Simulation summary

PBE+D3(BJ) predicts that the B1 indium monoarsenide(001) surface (14.1 Å thick film) has a mean density of states in a window of roughly ±0.2 eV centred on E_F of 0.593 states/eV per atom.

PBE predicts that TaSiAs (space group P4/nmm, #129) has a mean density of states in a window of roughly ±0.2 eV centred on E_F of 0.244 states/eV per atom.

LDA (VWN) gives the (001) face of WGe2 (tungsten digermanide) (space group I4/mmm, #139) (16.6 Å thick film) a mean density of states in a window of roughly ±0.2 eV centred on E_F of 0.661 states/eV per atom.

PBE gives the AuCuSn8(010) surface (space group C222, #21) (17.6 Å thick film) (remark: doubtful) a mean density of states in a window of roughly ±0.2 eV centred on E_F of 0.506 states/eV per atom.

PBEsol gives TiW (space group P21/m, #11) a mean density of states in a window of roughly ±0.2 eV centred on E_F of 1.186 states/eV per atom and an average Fermi velocity of 3.356 10⁵ m/s.

PBE gives the ordered Zr0.5Ti0.5N(11-20) surface (space group R-3m, #166) (4.7 Å thick film) (remark: doubtful) a mean density of states in a window of roughly ±0.2 eV centred on E_F of 0.561 states/eV per atom.

PBEsol gives the ordered W0.75Mo0.25(010) surface (space group Cmmm, #65) (6.7 Å thick film) (remark: doubtful) a mean density of states in a window of roughly ±0.2 eV centred on E_F of 0.897 states/eV per atom.

PBE gives the HfTiGe2Si2(110) surface (space group F222, #22) (8.7 Å thick film) a mean density of states in a window of roughly ±0.2 eV centred on E_F of 0.539 states/eV per atom.